Calculated properties

## LiZn (Fd-3m), (001) surface, 8.9 Å film
PBE+D3(BJ) results
D(E) averaged from about 0.2 eV below to about 0.2 eV above EF: 0.384 states/eV per atom

## CaF2-type nickel disilicide, (111) facet, 12.4 Å thick layer
DFT-PBEsol results
D(E) averaged from about 0.2 eV below to about 0.2 eV above EF: 0.304 states/eV per atom

## W2Ag (#69), (001) facet, 13.9 Å thick layer
DFT-r2SCAN results
D(E) averaged from about 0.2 eV below to about 0.2 eV above EF: 0.783 states/eV per atom

## C49-titanium disilicide, (001) facet, 5.3 Å thick layer
DFT-PBE results
D(E) averaged from about 0.2 eV below to about 0.2 eV above EF: 0.446 states/eV per atom

## α-zirconium monosilicide, (100) facet, 3.5 Å thick layer
DFT-PBE results
D(E) averaged from about 0.2 eV below to about 0.2 eV above EF: 0.882 states/eV per atom

## HfTi3 (P4/mmm), (110) surface, 6.4 Å film
r2SCAN+SOC results
D(E) averaged from about 0.2 eV below to about 0.2 eV above EF: 2.070 states/eV per atom

## ordered W0.25Mo0.75Se0.25Te1.75 (#6), two-dimensional structure, 2 layers thick
vdW-DF-cx results
D(E) averaged from about 0.2 eV below to about 0.2 eV above EF: 0.305 states/eV per atom

## LaCuGe (P63/mmc), (11-20) surface, 6.4 Å film
DFT-PBE results
D(E) averaged from about 0.2 eV below to about 0.2 eV above EF: 0.843 states/eV per atom

## NiGe, (100) film, about 8 Å thick, with Si for the outermost Ge
DFT (LDA) results
remark: doubtful
D(E) averaged from about 0.2 eV below to about 0.2 eV above EF: 0.585 states/eV per atom

## hafnium nitride (HfN) (#194), (10-10) facet, 8.2 Å thick layer
DFT-r2SCAN results
D(E) averaged from about 0.2 eV below to about 0.2 eV above EF: 0.328 states/eV per atom

## AuSn2 (#225)
DFT (LDA) results
D(E) averaged from about 0.2 eV below to about 0.2 eV above EF: 0.532 states/eV per atom
Fermi velocity averaged over the Fermi surface: 9.626 10⁵ m/s

## Ag3Cd (#194), (0001) facet, 4.8 Å thick layer
RPBE results
remark: doubtful
D(E) averaged from about 0.2 eV below to about 0.2 eV above EF: 0.394 states/eV per atom

## tungsten diphosphide (WP2) (#36), (010) facet, 5.6 Å thick layer
rev-vdW-DF2 results
D(E) averaged from about 0.2 eV below to about 0.2 eV above EF: 0.786 states/eV per atom

## NbMoS4 (#12), two-dimensional structure, 2 layers thick
DFT (LDA) results
D(E) averaged from about 0.2 eV below to about 0.2 eV above EF: 0.500 states/eV per atom

## TiHf2NbC4 (C2/m), (010) surface, 7.9 Å film
DFT-r2SCAN results
D(E) averaged from about 0.2 eV below to about 0.2 eV above EF: 0.283 states/eV per atom

## RuIr (#187)
BLYP results
D(E) averaged from about 0.2 eV below to about 0.2 eV above EF: 0.885 states/eV per atom
Fermi velocity averaged over the Fermi surface: 5.614 10⁵ m/s